DFT results

Calculations on Hf15Ti7RuWO48 in Cmm2 with r²SCAN yield a theoretical density of 7.94 g/cc, an energy relative to the most stable decomposition products of 65 meV atom⁻¹ and an atomisation energy per atom of 7.31 eV/atom. With r²SCAN, we obtain for KCuAu4 in Cmmm a theoretical density of 12.21 g/cc, an energy relative to the most stable decomposition products of 8 meV atom⁻¹, an atomisation energy per atom of 3.29 eV/atom and an electronic density of states at the Fermi level N(EF) of 0.22 per eV per atom. With r²SCAN, we obtain for V8Os8Ir8Zn8H in Imm2 (spin-restricted) a theoretical density of 15.23 g/cc, an atomisation energy per atom of 5.55 eV/atom and an electronic density of states at the Fermi level N(EF) of 0.365 per eV per atom. With r²SCAN, we obtain for AgMnS2 in I-42d a theoretical density of 4.36 g/cc, an energy relative to the most stable decomposition products of 64 meV atom⁻¹, an atomisation energy per atom of 3.56 eV/atom and an electronic density of states at the Fermi level N(EF) of 0.41 per eV per atom. With r²SCAN, we obtain for Rb2CaCdF6 in P4/mcc a theoretical density of 4.20 g/cc, an energy relative to the most stable decomposition products of -1 meV atom⁻¹ and an atomisation energy per atom of 4.21 eV/atom. With optB86b-vdW, we obtain for WSeS in P31c a theoretical density of 8.13 g/cc and an energy relative to the most stable decomposition products of 20 meV atom⁻¹. Calculations on CsNaSr2Ru6As6 in P4mm with r2SCAN+rVV10 yield a theoretical density of 6.71 g/cc, an energy relative to the most stable decomposition products of 22 meV atom⁻¹, an atomisation energy per atom of 4.66 eV/atom and an electronic density of states at the Fermi level N(EF) of 0.33 per eV per atom. With r2SCAN+rVV10, we obtain for LaGdBi30O16Se32 in Pm a theoretical density of 8.12 g/cc, an energy relative to the most stable decomposition products of 54 meV atom⁻¹ and an atomisation energy per atom of 3.58 eV/atom. With r²SCAN, we obtain for AgTeO3 in P21/c a theoretical density of 6.24 g/cc, an energy relative to the most stable decomposition products of -11 meV atom⁻¹ and an atomisation energy per atom of 3.54 eV/atom. With r2SCAN+rVV10, we obtain for LiInO2 in I41/amd a theoretical density of 5.94 g/cc and an atomisation energy per atom of 4.49 eV/atom. With r2SCAN+rVV10, we obtain for Ra2CdO3 in Cmc21 a theoretical density of 8.20 g/cc, an energy relative to the most stable decomposition products of 49 meV atom⁻¹ and an atomisation energy per atom of 4.33 eV/atom. With r2SCAN+rVV10, we obtain for La2GaO2Cl in P4/nmm a theoretical density of 5.52 g/cc, an energy relative to the most stable decomposition products of 105 meV atom⁻¹, an atomisation energy per atom of 5.96 eV/atom and an electronic density of states at the Fermi level N(EF) of 0.17 per eV per atom. With r2SCAN+U+rVV10, we obtain for BaNi2(AsO4)2 in R-3 a theoretical density of 5.39 g/cc and an energy relative to the most stable decomposition products of -24 meV atom⁻¹. With r²SCAN, we obtain for Co3VN4 in P-43m a theoretical density of 5.70 g/cc, an energy relative to the most stable decomposition products of 91 meV atom⁻¹, an atomisation energy per atom of 5.00 eV/atom and an electronic density of states at the Fermi level N(EF) of 0.15 per eV per atom. With r²SCAN, we obtain for Mg11CdP4N4 in Cm a theoretical density of 3.16 g/cc and an atomisation energy per atom of 3.43 eV/atom. With r²SCAN, we obtain for Al2BN3 in Cmc21 a theoretical density of 3.39 g/cc, an energy relative to the most stable decomposition products of 192 meV atom⁻¹ and an atomisation energy per atom of 5.98 eV/atom. Calculations on LaPd3Au2 in P6/mmm with r²SCAN yield a theoretical density of 12.11 g/cc, an energy relative to the most stable decomposition products of 14 meV atom⁻¹, an atomisation energy per atom of 4.50 eV/atom and an electronic density of states at the Fermi level N(EF) of 0.38 per eV per atom. Calculations on MnScHf3N5 in R3m with r²SCAN yield a theoretical density of 10.20 g/cc, an energy relative to the most stable decomposition products of 28 meV atom⁻¹, an atomisation energy per atom of 6.77 eV/atom and an electronic density of states at the Fermi level N(EF) of 0.20 per eV per atom. With r²SCAN, we obtain for Ni3Th9O16 in P-3m1 a theoretical density of 10.02 g/cc, an energy relative to the most stable decomposition products of 45 meV atom⁻¹, an atomisation energy per atom of 7.64 eV/atom and an electronic density of states at the Fermi level N(EF) of 0.12 per eV per atom. Calculations on Ca3CdO4 in P4/mmm with r2SCAN+rVV10 yield a theoretical density of 4.59 g/cc, an energy relative to the most stable decomposition products of 2 meV atom⁻¹ and an atomisation energy per atom of 5.22 eV/atom. Calculations on Mg18Ni8ZnGaSb8Te12 in Pm with r²SCAN yield a theoretical density of 5.50 g/cc, an energy relative to the most stable decomposition products of 62 meV atom⁻¹, an atomisation energy per atom of 3.17 eV/atom and an electronic density of states at the Fermi level N(EF) of 0.23 per eV per atom. Calculations on ErMo15C8 in P1 with r²SCAN yield a theoretical density of 9.25 g/cc, an energy relative to the most stable decomposition products of 42 meV atom⁻¹ and an electronic density of states at the Fermi level N(EF) of 0.50 per eV per atom. With r2SCAN+rVV10, we obtain for Ag2CdGeSe4 in P-42m a theoretical density of 5.71 g/cc, an energy relative to the most stable decomposition products of 40 meV atom⁻¹ and an atomisation energy per atom of 3.13 eV/atom. With r²SCAN, we obtain for Ti10Si3B17 in Imma a theoretical density of 4.44 g/cc, an energy relative to the most stable decomposition products of 55 meV atom⁻¹, an atomisation energy per atom of 6.51 eV/atom and an electronic density of states at the Fermi level N(EF) of 0.14 per eV per atom. With r2SCAN+rVV10, we obtain for Sr3Zn2As2S2 in R-3m a theoretical density of 4.61 g/cc, an energy relative to the most stable decomposition products of 2 meV atom⁻¹ and an atomisation energy per atom of 3.94 eV/atom. With r²SCAN, we obtain for LiAg3O4 in P-43n a theoretical density of 6.78 g/cc, an energy relative to the most stable decomposition products of 7 meV atom⁻¹, an atomisation energy per atom of 3.21 eV/atom and an electronic density of states at the Fermi level N(EF) of 0.48 per eV per atom. With r2SCAN+U, we obtain for Mg2Ni2Ta2O9 in P-3c1 a theoretical density of 6.96 g/cc and an energy relative to the most stable decomposition products of 16 meV atom⁻¹. With r²SCAN, we obtain for SiBAsO6 in C2 a theoretical density of 3.15 g/cc, an energy relative to the most stable decomposition products of 30 meV atom⁻¹ and an atomisation energy per atom of 5.57 eV/atom. Calculations on BaNb2O6 in Fd-3m with r²SCAN yield a theoretical density of 5.05 g/cc, an energy relative to the most stable decomposition products of 143 meV atom⁻¹ and an atomisation energy per atom of 6.53 eV/atom. In the lab, BaNb2O6 (phase not stated) shows a density of 5.44 g/cm³. With r2SCAN+rVV10, we obtain for Cu4Ga3AlTe8 in P-4m2 a theoretical density of 5.81 g/cc, an energy relative to the most stable decomposition products of 8 meV atom⁻¹ and an atomisation energy per atom of 3.40 eV/atom. Calculations on Fe2C7O7S2 in Pnma with r2SCAN+rVV10 yield a theoretical density of 2.22 g/cc, an energy relative to the most stable decomposition products of 309 meV atom⁻¹ and an atomisation energy per atom of 5.66 eV/atom. With r²SCAN, we obtain for Ir4Si3Sb in P21/c a theoretical density of 13.15 g/cc, an atomisation energy per atom of 6.23 eV/atom and an electronic density of states at the Fermi level N(EF) of 0.23 per eV per atom.